Calculated properties

Q: What does r2SCAN give for Ag2 La7 Pd2 (Imm2, #44)?
A: The average Bader volume per La atom is 29.3 Å3, the average Bader volume per Pd atom is 32.6 Å3 and the average Bader volume per Ag atom is 35.0 Å3.

Task: estimate the r2SCAN result for Nb1 Pt3 Si4 Y2 (P-4m2, #115).
Answer: average Bader volume per Y atom 15.1 Å3, average Bader volume per Nb atom 15.8 Å3, average Bader volume per Pt atom 25.2 Å3 and average Bader volume per Si atom 13.8 Å3

Q: What does r2SCAN give for As1 Ge1 Pt5 (P4/mmm, #123)?
A: The average Bader volume per Pt atom is 17.3 Å3, the average Bader volume per Ge atom is 12.3 Å3 and the average Bader volume per As atom is 12.9 Å3.

Q: What does r2SCAN give for Nb1 Ni1 P1 Zr1 (P21/m, #11)?
A: The average Bader volume per Zr atom is 14.0 Å3, the average Bader volume per Nb atom is 15.0 Å3, the average Bader volume per Ni atom is 15.6 Å3 and the average Bader volume per P atom is 17.6 Å3.

Task: estimate the r2SCAN result for Ir1 Na4 O8 Pd3 (C2/m, #12).
Answer: average Bader volume per Na atom 8.0 Å3, average Bader volume per Pd atom 15.5 Å3, average Bader volume per Ir atom 12.2 Å3 and average Bader volume per O atom 12.5 Å3

Task: estimate the r2SCAN result for Ag4 Ca3 Sr1 (Pmm2, #25).
Answer: average Bader volume per Sr atom 22.1 Å3, average Bader volume per Ca atom 16.7 Å3 and average Bader volume per Ag atom 38.0 Å3

Task: estimate the r2SCAN result for Co7 Fe2 Sc3 (R-3m, #166).
Answer: average Bader volume per Sc atom 10.8 Å3, average Bader volume per Fe atom 13.2 Å3 and average Bader volume per Co atom 14.7 Å3

Q: What does r2SCAN give for Ga16 Hf6 Ni7 (Fm-3m, #225)?
A: The average Bader volume per Hf atom is 15.2 Å3, the average Bader volume per Ni atom is 13.8 Å3 and the average Bader volume per Ga atom is 14.9 Å3.